According to PET-OMat-S+D3(BJ) (machine-learned potential), marcasite-type ruthenium diantimonide (Pnnm) (-2% equibiaxial strain in (001)) has a lowest optical phonon at the zone centre (negative if imaginary) of 86.43 cm⁻¹.